First-principles data

Fe1 Mg3 Rh4 (#47) | DFT-r2SCAN | calculated band gap Eg 0.00 eV
Ag2O (Cmcm) | DFT-HSE06 | calculated band gap Eg 0.86 eV [experiment: Ag2O (Pn-3m): band gap = 1.46 eV (p-type)]
Na3Ag3P2 (R-3m) | DFT-HSE06 | calculated band gap Eg 0.81 eV
tondiite Cu3Mg(OH)6Cl2 | DFT-HSE06 | calculated band gap Eg 3.96 eV
Fe2 H6 Hf1 Th1 (#166) | DFT-r2SCAN | calculated band gap Eg 0.85 eV
Ca2 Pd2 Sr1 (#15) | DFT-r2SCAN | calculated band gap Eg 0.00 eV
CdSnBi2 (I-42d) | DFT-HSE06 | calculated band gap Eg 0.00 eV
LiMgPtSb (F-43m) | DFT-HSE06 | calculated band gap Eg 0.00 eV
C20H40N4P2 (P-1) | DFT-HSE06 | calculated band gap Eg 3.78 eV
Br3 Mo1 (#193) | DFT-HSE06 | calculated band gap Eg 3.12 eV
La1 Mg2 P3 Zn1 (#194) | DFT-HSE06 | calculated band gap Eg 1.10 eV
Ac2 Cs3 Pr1 Te6 (#12) | DFT-HSE06 (remark: 4f levels left out) | calculated band gap Eg 2.31 eV